We ran SevenNet-l3i5 (machine-learned potential) on Fe<sub>3</sub>CoPt<sub>3</sub>Ni<sub>5</sub> (Pmm2) and found that its bulk modulus B is 198 GPa.